rev-vdW-DF2 predicts that subsurface F_i in ScSi(010) (Sc termination) (axes c < a < b, the most weakly bound atom of an adsorbed layer of 5.2 F atoms/nm² (3 per cell), with the others left on the surface, most stable site 2.15 to 4.3 Å deep) has a lowest of the three vibrational frequencies of F (host atoms fixed) of 313 cm^-1, a F vibrational frequency (second highest of three modes, frozen lattice) of 315 cm^-1 and a frequency ν of the stiffest of the three localized F modes with the host held fixed of 335 cm^-1.
r2SCAN gives an additional F atom in a-Ru₃₇Ta₃₇N₂₆ (in one cell, at the highest saddle of the easiest endless path, with nearby atoms Ta 2.07, Ta 2.13, Ru 2.14, Ru 2.24 Å away) (remark: a learned potential made the glass; no mode is imaginary here, as the unstable one also moves the host) a lowest of the three F vibrational frequencies with host atoms fixed of 209 cm^-1, a second-highest of the three vibrational frequencies of F in the frozen host of 375 cm^-1 and a frequency of the highest of three localized F vibrations with the host held fixed of 402 cm^-1.